PBE+U predicts that Sr3ScVO6 [C2/c] has a formation energy of -3.22 eV/atom.